Calculated properties

| Crystal | Symmetry | Case | Functional | Remark | Isotropic ⁶⁷Zn hyperfine coupling a [MHz] | Axial ⁶⁷Zn hyperfine coupling b (A∥ = a + 2b) [MHz] |
|---|---|---|---|---|---|---|
| wurtzite zinc oxide | P6_3mc | pair made of Cu incorporated on the Zn sublattice and Li incorporated on the Zn sublattice (Cu_Zn–Li_Zn), charge -1, spin 1/2, about Cs symmetry, nucleus: Zn with 4 O at 1.97 to 1.98 Å, 3.25 Å from the atom with the most spin, mean of 2 alike | DD-PBE0 on HSE06 geometries | the isotropic part lacks core polarization | 0.98 | 0.33 |